Calculated properties

Compound, Functional, d(C–N) at the transition state for the bond being cleaved [angstrom], "ν_imag of the transition state (magnitude, slab frozen) [cm^-1]", Transition-state net Bader charge of the adsorbate [e], ZPE correction to the forward barrier [eV]
CHNH(ads) → CH(ads) + NH(ads) on Ni₂Al₃(10-11) with Al termination, rev-vdW-DF2, 2.43, 389, -2.77, -0.11